Calculated properties

Crystal & Method & Shortest Al-Ru distance (adsorbate Al, surface Ru) [Å] & Al-Cl bond length of the adsorbed species [Å] \\
\hline
AlCl adsorbed on the Ru(0001) surface & rev-vdW-DF2 & 2.54 & 2.10 \\